Simulation summary

HISS run on V_O defect in the interface region of SiO₂ on GaN(1-100), z = 5.4 Å into a-SiO₂ (z = 0 at interface 1), bonding neighbors: 2 Si (remark: one site in one model; a metastable level in HSE06; the same calculation in HSE06 missed its lab check) finished: +2/+1 CTL relative to the GaN VBM = 2.04 eV, +1/0 CTL relative to the GaN VBM = 0.54 eV
TASK run on S on N's site with added H near the interface of Si3N4 on the polar faces of GaN, Si₃N₄/GaN interface 1, gallium-polar (0001) orientation of the GaN, 3.9 Å into the GaN (remark: one site in one model; a metastable level in HSE06; the same calculation in HSE06 missed its lab check) finished: +2/+1 CTL relative to the GaN VBM = 2.89 eV, +1/0 CTL relative to the GaN VBM = 1.47 eV
HSE06 run on near-interface H_i at the GaN(0001)/Al₂SiO₅ interface, 2.8 Å from interface 2 into the amorphous Al₂SiO₅ layer, N-polar GaN(000-1) in contact with a-Al₂SiO₅, +1 charge state bonded to 1 O, -1 charge state bonded to 1 Al (remark: one site in one model; not converged with the cell's size; its depth differs with its charge; this method missed its lab check) finished: +1/-1 CTL relative to the GaN VBM = 3.17 eV, energy from the +1/-1 defect transition level up to the GaN CBM = 0.04 eV, (+1/-1) charge transition level above the a-Al₂SiO₅ VBM = 4.08 eV, trap depth below the conduction band of amorphous Al₂SiO₅, +1/-1 transition = 1.64 eV